Computed values

reaction HfCpCl3* + SiCl3* → HfCpCl2* + SiCl4* on Si-terminated HfSi(210) (axes b < c < a) / rev-vdW-DF2 / Hf-Cl distance in the transition state (breaking bond): 3.40 Å / Cl-Si distance in the transition state (forming bond): 3.03 Å / magnitude of the transition state's imaginary frequency (rigid slab): 53 cm-1 / net Bader charge on the adsorbate in the transition state: -1.14 e / zero-point correction to the forward barrier: -0.01 eV
gas-phase dissociative ionization e⁻ + Cu(Me-amd)2 → Cu(Me-amd) + Me-amd⁺ (rearranged) + 2 e⁻, Me-amd: N,N'-dimethylacetamidinato / ωB97M-V//ωB97X-D3(BJ) (remark: not checked against measurements) / thermochemical threshold energy at 0 K: 10.97 eV